[r2SCAN-D4//rev-vdW-DF2] solid W(C11H19N2)2(NtBu)2 (C11H19N2 has SMILES CC(C)(C)c1cc(C(C)(C)C)[n-]n1), molecular solid, space group: P21/c, formula units per primitive cell: 4 (remark: the same calculation in rev-vdW-DF2 missed its lab check on differences between like compounds): sublimation energy excluding zero-point and thermal contributions = 129.9 kJ mol⁻¹, ΔH_sub(298 K) estimated as ΔE_static − 2RT = 124.9 kJ mol⁻¹, dispersion component (D4) of the static energy of sublimation = 102.2 kJ mol⁻¹
[PBE0-D4//rev-vdW-DF2] solid Al(py)Cl3, molecular crystal, space group P21/c, Z = 4 in the primitive cell, hypothetical structure based on the Ga analogue (remark: the same calculation in rev-vdW-DF2 missed its lab check on differences between like compounds): sublimation energy excluding zero-point and thermal contributions = 114.6 kJ mol⁻¹, ΔH_sub(298 K) estimated as ΔE_static − 2RT = 109.7 kJ mol⁻¹, dispersion component (D4) of the static energy of sublimation = 84.1 kJ mol⁻¹